First-principles data

crystal, space group, case, theory, remark, spin polarisation near the Fermi level [%]
(110)-oriented FeCo2 surface, No. 12, slab thickness = 10.2 Å, HSE06, doubtful, -16.14